Computed values

| crystal | system | method | remark | result |
|---|---|---|---|---|
| amorphous multicomponent oxide with In, Ga and Zn cations in a mole ratio of 2:1:3 | O atom (bonded to 1 In and 2 Zn; 3.14 Å from the defect) at an O vacancy (charge +2; the missing O was bonded to 1 Ga and 3 Zn; nearest metals Zn at 2.2 Å, Ga at 2.2 Å, Zn at 2.2 Å, Zn at 2.6 Å and Ga at 3.2 Å) | HSE06 on r2SCAN geometries | such values missed their lab check; a learned potential made the glass; includes a lasting rearrangement of the glass | oxygen-17 quadrupolar coupling C_Q 4.55 MHz |
| amorphous multicomponent oxide with In, Ga and Zn cations in a mole ratio of 1:3:2 | O atom (bonded to 1 In, 1 Ga and 1 Zn; 2.86 Å from the defect) at an O vacancy (charge 0; the missing O was bonded to 2 Ga and 1 Zn; nearest metals Ga at 1.5 Å, Ga at 1.6 Å, Zn at 1.9 Å, Ga at 3.5 Å and Zn at 3.5 Å) | LAK on r2SCAN geometries | such values missed their lab check; a learned potential made the glass | oxygen-17 quadrupolar coupling C_Q -2.98 MHz |
| amorphous Ga-Zn oxide (Ga:Zn = 1:2) | O atom (bonded to 4 Zn; 3.38 Å from the defect) at interstitial H (charge -1; as a hydroxyl; nearest metals Zn at 2.4 Å, Zn at 2.6 Å, Zn at 2.6 Å, Zn at 2.6 Å and Zn at 2.7 Å) | r2SCAN meta-GGA | such values missed their lab check; a learned potential made the glass; metals trap two of the electrons, and in HSE06 such forms are almost never as stable as charge +1; includes a lasting rearrangement of the glass | oxygen-17 quadrupolar coupling C_Q 1.09 MHz; electric field gradient asymmetry parameter 0.87 |
| InGaZnO4 in the amorphous phase | O atom (bonded to 1 In, 1 Ga and 1 Zn; 3.98 Å from the defect) at an O vacancy with one H 4.0 Å away (charge -1; as H on metal; the missing O was bonded to 1 In, 1 Ga and 1 Zn; the metals nearest to the vacant site are Ga at 1.4 Å, In at 1.7 Å, Zn at 2.2 Å, Zn at 3.3 Å and In at 3.5 Å) | LAK on r2SCAN geometries | such values missed their lab check; a learned potential made the glass; metals trap two of the electrons, and in HSE06 such forms are almost never as stable as charge +1 | oxygen-17 quadrupolar coupling C_Q 5.36 MHz |
| amorphous In-Ga oxide (In:Ga = 1:1) | O atom (bonded to 2 In and 2 Ga at 1.92 to 2.48 Å), defect-free, quenched sample 7 | r2SCAN meta-GGA | such values missed their lab check; a learned potential made the glass | oxygen-17 quadrupolar coupling C_Q 3.39 MHz; electric field gradient asymmetry parameter 0.59 |
| amorphous ternary oxide containing indium and zinc in a mole ratio of 1 to 3 | O atom (bonded to 1 In and 4 Zn; 3.63 Å from the defect) at interstitial H (charge -1; as H on metal; nearest metals Zn at 1.6 Å, Zn at 1.9 Å, In at 2.2 Å, Zn at 3.0 Å and Zn at 3.1 Å) | r2SCAN meta-GGA | such values missed their lab check; a learned potential made the glass; usually not the lowest form at this charge | oxygen-17 quadrupolar coupling C_Q 2.15 MHz; electric field gradient asymmetry parameter 0.16 |
| amorphous ternary oxide containing indium and zinc in a mole ratio of 2 to 1 | O atom (bonded to 3 In and 1 Zn; 3.85 Å from the defect) at interstitial H (charge +1; as a hydroxyl; nearest metals In at 2.7 Å, In at 2.8 Å, Zn at 2.8 Å, In at 2.9 Å and In at 3.1 Å) | HSE06 on r2SCAN geometries | such values missed their lab check; a learned potential made the glass | oxygen-17 quadrupolar coupling C_Q -1.32 MHz |
| amorphous ternary oxide containing gallium and zinc in a mole ratio of 2 to 1 | O atom (bonded to 2 Ga and 1 Zn; 3.73 Å from the defect) at an O vacancy (charge +2; the missing O was bonded to 3 Ga and 1 Zn; nearest metals Ga at 2.4 Å, Ga at 2.4 Å, Ga at 2.5 Å, Zn at 2.7 Å and Zn at 3.0 Å) | HSE06 on r2SCAN geometries | such values missed their lab check; a learned potential made the glass; includes a lasting rearrangement of the glass | oxygen-17 quadrupolar coupling C_Q 5.60 MHz |
| amorphous multicomponent oxide with In, Ga and Zn cations in a mole ratio of 1:1:2 | O atom (bonded to 1 Ga and 2 Zn; 2.70 Å from the defect) at an O vacancy (charge 0; the missing O was bonded to 2 Ga and 1 Zn; nearest metals Ga at 1.5 Å, Ga at 1.7 Å, Zn at 2.0 Å, Zn at 3.5 Å and Ga at 3.6 Å) | r2SCAN meta-GGA | such values missed their lab check; a learned potential made the glass; the sign means little, as η is near 1 | oxygen-17 quadrupolar coupling C_Q 3.62 MHz; electric field gradient asymmetry parameter 0.96 |
| amorphous In-Ga oxide (In:Ga = 2:1) | O atom (bonded to 4 In; 3.88 Å from the defect) at an O vacancy (charge 0; the missing O was bonded to 2 In and 1 Ga; nearest metals In at 1.6 Å, Ga at 1.7 Å, In at 2.6 Å, In at 3.3 Å and In at 3.6 Å) | r2SCAN meta-GGA | such values missed their lab check; a learned potential made the glass | oxygen-17 quadrupolar coupling C_Q 3.53 MHz; electric field gradient asymmetry parameter 0.59 |
| amorphous ternary oxide containing indium and zinc in a mole ratio of 1 to 1 | O atom (bonded to 3 In and 1 Zn; 3.70 Å from the defect) at an O vacancy (charge +2; the missing O was bonded to 1 In and 2 Zn; nearest metals Zn at 2.1 Å, Zn at 2.1 Å, In at 2.5 Å, In at 3.4 Å and Zn at 3.5 Å) | r2SCAN meta-GGA | such values missed their lab check; a learned potential made the glass | oxygen-17 quadrupolar coupling C_Q 3.22 MHz; electric field gradient asymmetry parameter 0.67 |
| Ga2O3 in the amorphous phase | O atom (bonded to 3 Ga; 3.06 Å from the defect) at an O vacancy (charge 0; the missing O was bonded to 3 Ga; nearest metals Ga at 1.5 Å, Ga at 1.6 Å, Ga at 2.1 Å, Ga at 3.2 Å and Ga at 3.4 Å) | HSE06 on r2SCAN geometries | such values missed their lab check; a learned potential made the glass | oxygen-17 quadrupolar coupling C_Q 6.11 MHz |
| amorphous ternary oxide containing gallium and zinc in a mole ratio of 1 to 5 | O atom (bonded to 4 Zn; 3.09 Å from the defect) at interstitial H (charge -1; as H on metal; nearest metals Zn at 1.6 Å, Ga at 2.6 Å, Zn at 2.7 Å, Zn at 3.0 Å and Ga at 3.0 Å) | HSE06 on r2SCAN geometries | such values missed their lab check; a learned potential made the glass; usually not the lowest form at this charge; includes a lasting rearrangement of the glass; the sign means little, as η is near 1 | oxygen-17 quadrupolar coupling C_Q 1.26 MHz |
| amorphous multicomponent oxide with In, Ga and Zn cations in a mole ratio of 1:3:6 | O atom (bonded to 1 Ga and 2 Zn at 1.83 to 1.96 Å), defect-free, quenched sample 7 | HSE06 on r2SCAN geometries | such values missed their lab check; a learned potential made the glass | oxygen-17 quadrupolar coupling C_Q 5.50 MHz |
| amorphous In-Ga-Zn oxide (In:Ga:Zn = 2:3:1) | O atom (bonded to 1 In, 1 Ga and 1 Zn at 1.84 to 2.07 Å), defect-free, quenched sample 8 | r2SCAN meta-GGA | such values missed their lab check; a learned potential made the glass | oxygen-17 quadrupolar coupling C_Q 5.66 MHz; electric field gradient asymmetry parameter 0.77 |
| amorphous multicomponent oxide with In, Ga and Zn cations in a mole ratio of 1:2:1 | O atom (bonded to 2 Ga and 1 Zn at 1.80 to 1.94 Å), defect-free, quenched sample 5 | r2SCAN meta-GGA | such values missed their lab check; a learned potential made the glass | oxygen-17 quadrupolar coupling C_Q 4.93 MHz; electric field gradient asymmetry parameter 0.50 |